Calculated properties

r2SCAN ΔSCF on r2SCAN+rVV10 geometries gives a surface Co atom (bonded to 9 Co, and to S of the adsorbate; level with the adsorbate-free surface's top heavy atom) beside reacted MeSO3H (split into CH3O2S (on Co) and OH (on Co)) on Co(0001) (clean surface) (at a coverage of 1.19/nm²) (remark: its lab check passed, but had no case like this; other products may be lower; about the mean of a spin-split line) a Co 2p3/2 CLS relative to the substrate component of -0.09 eV, a Co 2p3/2 BE shift from the substrate line (initial-state part only) of -0.29 eV and a final-state term of ΔE_B(Co 2p3/2) relative to the substrate peak of 0.20 eV. PBEsol ΔSCF on r2SCAN+rVV10 geometries gives a Co atom (bonded to 7 C, and to Si of the surface) of intact adsorbed CoCp(CO)2 on bare CoSi2(111) slab whose topmost trilayer is Si–Co–Si (at a coverage of 0.91/nm²) (remark: not checked against measurements; partly dissociated, with a bond stretched by over 18%; less sure for a transition metal in a compound) a core-level Co 2p3/2 binding-energy shift (relative to Co bonded to 7 C in gaseous CoCp(CO)2, after adding the adsorbate-free surface's work function) of -1.64 eV.